Simulation summary

Compound; Symmetry; Functional; Result
rhombohedral La6RhIrPt2; R3; r²SCAN; calculated fundamental gap including spin–orbit effects 0.00 eV
K2BaThO4; P2/m; HSE; calculated VBM–CBM gap 4.45 eV
rhombohedral BaTi4S8; R-3m; r²SCAN; density of states at the Fermi level 0.46 per eV per atom
rhombohedral Ni3AuAs8; R-3; r²SCAN; electronic density of states N(E_F) with SO coupling 0.29 per eV per atom
triclinic Sr2La2MgTi3O12; P1; r²SCAN; "G 88.3 GPa; Young's modulus 223 GPa; Poisson ratio (ν) 0.26; mass density 5.59 g/cm3; inverse volume compressibility 157 GPa; universal elastic anisotropy (A_U) 0.21"
hexagonal LaMgSn; P6_3/mmc; r²SCAN; "Im ε_inter at ħω = 0.5 eV 2.8; Im ε_inter at ħω = 0.75 eV 20; Im ε_inter at ħω = 1 eV 22; Im ε_inter at ħω = 1.25 eV 25; Im ε_inter at ħω = 1.5 eV 24; Im ε_inter at ħω = 2 eV 20"
Rh4PdIn5; P4/mmm; r²SCAN; "unscreened Drude ħω_p 4.76 eV; smallest eigenvalue of the unscreened plasma frequency tensor 4.62 eV; lowest bulk plasmon energy 12.30 eV; −Re(ε)/Im(ε) at a wavelength of 633 nm 0.10; absorptance averaged over the solar spectrum in the opaque limit 43 %; daylight transmission at 10 nm thickness 36 %"
LaMgB5O10; P21/c; r²SCAN; ΔH_f -2.91 eV atom⁻¹